Computed values

| compound | case | theory | remark | result |
|---|---|---|---|---|
| a-GaZnO (Ga:Zn = 2:1) | Ga atom (bonded to 4 O at 1.81 to 1.86 Å), undefected host, quenched structure no. 8 | LAK on r2SCAN geometries | such values missed their lab check; a learned potential made the glass; the sign means little, as η is near 1 | quadrupole coupling C_Q of ⁷¹Ga 9.7 MHz |
| amorphous In-Ga oxide (In:Ga = 1:1) | Ga atom (bonded to 4 O; 3.71 Å from the defect) at two interstitial H from a split H2 (charge 0; as one H on metal and a hydroxyl; the metals nearest to either H are In at 1.8 Å, Ga at 2.3 Å, In at 2.7 Å, In at 2.7 Å and In at 2.8 Å) | HSE06 on r2SCAN geometries | such values missed their lab check; a learned potential made the glass | quadrupole coupling C_Q of ⁷¹Ga 18.6 MHz |
| amorphous phase of In-Ga-Zn-O with 1:3:2 cation stoichiometry | Ga atom (bonded to 5 O; 3.73 Å from the defect) at an O vacancy (charge 0; the missing O was bonded to 1 In and 2 Ga; nearest metals Ga at 1.6 Å, Ga at 1.8 Å, In at 2.5 Å, Ga at 3.0 Å and Zn at 3.2 Å) | HSE06 on r2SCAN geometries | such values missed their lab check; a learned potential made the glass | quadrupole coupling C_Q of ⁷¹Ga 6.5 MHz |
| amorphous phase of In-Ga-Zn-O with 2:3:1 cation stoichiometry | Ga atom (bonded to 4 O; to 5 O without the defect; 2.68 Å from the defect) at interstitial H (charge +1; as a hydroxyl; nearest metals Ga at 2.4 Å, Ga at 2.7 Å, Ga at 2.7 Å, Ga at 3.4 Å and In at 3.5 Å) | LAK on r2SCAN geometries | such values missed their lab check; a learned potential made the glass | quadrupole coupling C_Q of ⁷¹Ga 23.5 MHz |
| amorphous In-Ga-Zn oxide (In:Ga:Zn = 2:1:3) | Ga atom (bonded to 5 O; to 4 O without the defect; 3.83 Å from the defect) at interstitial H (charge -1; as H on metal; nearest metals Zn at 1.6 Å, Zn at 1.7 Å, Zn at 2.8 Å, Zn at 2.8 Å and Ga at 3.0 Å) | r2SCAN meta-GGA | such values missed their lab check; a learned potential made the glass; usually not the lowest form at this charge | quadrupole coupling C_Q of ⁷¹Ga 14.4 MHz; field-gradient asymmetry η 0.88 |
| a-InGaO (In:Ga = 1:5) | Ga atom (with a share of the trapped electrons; neighbours O at 1.87, 1.91 and 1.96 Å; nearest metal Ga at 2.66 Å; 1.73 Å from the defect) at an O vacancy (charge 0; the missing O was bonded to 1 In and 2 Ga; nearest metals Ga at 1.5 Å, Ga at 1.7 Å, In at 2.2 Å, Ga at 3.5 Å and Ga at 3.6 Å) | LAK on r2SCAN geometries | such values missed their lab check; a learned potential made the glass | quadrupole coupling C_Q of ⁷¹Ga 20.4 MHz; field-gradient asymmetry η 0.50 |
| a-GaZnO (Ga:Zn = 5:1) | Ga atom (bonded to 5 O at 1.92 to 1.97 Å), undefected host, quenched structure no. 3 | r2SCAN with semicore states | such values missed their lab check; a learned potential made the glass | quadrupole coupling C_Q of ⁷¹Ga 14.2 MHz |
| Ga2O3 in the amorphous phase | Ga atom (bonded to 4 O; 3.29 Å from the defect) at an O vacancy with one H 2.6 Å away (charge -1; as H on metal; the missing O was bonded to 4 Ga; the metals nearest to the vacant site are Ga at 1.5 Å, Ga at 1.8 Å, Ga at 2.3 Å, Ga at 2.3 Å and Ga at 3.3 Å) | r2SCAN meta-GGA | such values missed their lab check; a learned potential made the glass; metals trap two of the electrons; the sign means little, as η is near 1 | quadrupole coupling C_Q of ⁷¹Ga -23.1 MHz; field-gradient asymmetry η 0.96 |
| amorphous In-Ga-Zn oxide (In:Ga:Zn = 2:1:2) | Ga atom (bonded to 4 O; 3.30 Å from the defect) at interstitial H (charge +1; as a hydroxyl; nearest metals Zn at 2.5 Å, Zn at 2.6 Å, In at 2.8 Å, In at 2.8 Å and In at 3.2 Å) | r2SCAN meta-GGA | such values missed their lab check; a learned potential made the glass; includes a lasting rearrangement of the glass | quadrupole coupling C_Q of ⁷¹Ga 17.8 MHz; field-gradient asymmetry η 0.47 |
| amorphous phase of In-Ga-Zn-O with 3:1:2 cation stoichiometry | Ga atom (bonded to 5 O; 3.29 Å from the defect) at an O vacancy with one H 3.3 Å away (charge -1; as H on metal; the missing O was bonded to 3 In and 1 Zn; the metals nearest to the vacant site are In at 1.7 Å, In at 2.1 Å, In at 2.5 Å, In at 2.7 Å and Zn at 3.7 Å) | HSE06 on r2SCAN geometries | such values missed their lab check; a learned potential made the glass; it may ionize in a larger cell; metals trap two of the electrons, and in HSE06 such forms are almost never as stable as charge +1 | quadrupole coupling C_Q of ⁷¹Ga 11.1 MHz |
| InGaZnO4 in the amorphous phase | Ga atom (bonded to 4 O; 3.27 Å from the defect) at an O vacancy with one H 2.2 Å away (charge -1; as H on metal; the missing O was bonded to 1 Ga and 2 Zn; the metals nearest to the vacant site are Zn at 1.6 Å, Ga at 1.7 Å, Zn at 1.7 Å, Zn at 2.7 Å and Zn at 3.3 Å) | r2SCAN meta-GGA | such values missed their lab check; a learned potential made the glass; it may ionize in a larger cell; metals trap two of the electrons, and in HSE06 such forms are almost never as stable as charge +1 | quadrupole coupling C_Q of ⁷¹Ga 15.7 MHz; field-gradient asymmetry η 0.41 |
| amorphous phase of In-Ga-Zn-O with 2:1:1 cation stoichiometry | Ga atom (bonded to 4 O; 3.42 Å from the defect) at an O vacancy (charge +2; the missing O was bonded to 2 Ga and 1 Zn; nearest metals Ga at 1.8 Å, Zn at 1.9 Å, Ga at 2.7 Å, Ga at 2.7 Å and Ga at 3.4 Å) | HSE06 on r2SCAN geometries | such values missed their lab check; a learned potential made the glass | quadrupole coupling C_Q of ⁷¹Ga 12.1 MHz |